Computed values

Compound	Space group	Method	Energy of formation [eV per atom]
Na6CTe	P-6m2, hexagonal	DFT-PBEsol	0.21
Li2CuAs	Fm-3m	DFT-PBE	-0.34
Al2NP	Amm2, orthorhombic	PBE+D3(BJ)	-0.47
ZrSi5C3Ge3	P3m1, trigonal	DFT-PBEsol	0.04
NdCrO3	Pm-3m	DFT-PBEsol	-2.75
YSc2N3	P-3m1, trigonal	DFT-r2SCAN	-2.07
ScGaO3	Pm-3m, cubic	DFT-PBEsol	-1.54
HfVO4	I-4m2, tetragonal	DFT-PBEsol	-2.85
In2GaAlP4	R3m	DFT-PBEsol	-0.32
ordered Ba0.5Ca0.5ZrO3	Fm-3m, cubic	SevenNet-0 (machine-learned potential)	-3.18
Cu2InAlO4	C2/m	DFT-PBEsol	-1.58
KBiZr2O6	P4/mmm, tetragonal	DFT-PBEsol	-2.59